Computed values

Task: estimate the MACE-MPA-0 (machine-learned potential) result for triclinic BeAg2SnTe3S (P1).
Answer: ΔH_f -0.26 eV per atom